First-principles data

Calculations on trigonal AlGa4InP6 (space group P3m1) with DFT-PBEsol yield a volume of 21.0 Å³ per atom.